Simulation summary

## Mg-for-Si substitution at the (112)[1-10] symmetric tilt grain boundary in WSi2 with the C11b structure, one solute atom per 0.82 nm²
RPBE results
remark: not checked against measurements; the solute relaxes over 1 Å off that site
segregation energy from a substitutional site in bulk WSi2 (negative if bound) (most stable site): -0.55 eV